First-principles data

Crystal & Case & Method & Remark & O 1s binding energy shift in the initial-state approximation, relative to the O mean in the pristine film [eV] & Initial-state ΔBE(O 1s) vs. the same atom without the defect [eV] \\
\hline
amorphous InGaZnO4 & O atom (bonded to 2 In and 1 Zn; to 2 In and 2 Zn without the defect; 2.62 Å from the defect) at an O vacancy (charge +2; the missing O was bonded to 3 In and 1 Zn; nearest metals Zn at 1.7 Å, In at 2.2 Å, In at 2.3 Å, Ga at 3.1 Å and Ga at 3.3 Å) & r²SCAN & not checked against measurements; a learned potential made the glass; includes a lasting rearrangement of the glass; without the cell's charged background, about 0.2 eV higher per unit of positive charge; with the core hole its sign may differ & -0.05 & -0.34 \\